DFT results

Within TASK, an As dangling bond (backed by one As, one Ga and one In) with added Cl near the interface of Al2O3 on As-terminated In0.5Ga0.5As(001) (0.9 Å into the In0.5Ga0.5As from interface 1, the upper As-terminated (001) face of In0.5Ga0.5As against Al2O3) (remark: one site in one model; shallow levels aren't counted; a lower structure may be missing; the passivant doesn't stay bonded at the defect; the defect moves or rebonds away from this site) is found to have a lowest-energy charge state with the Fermi level at the In0.5Ga0.5As valence band edge of -1 e and a thermodynamically stable charge state at EF = E_CBM in In0.5Ga0.5As of -2 e.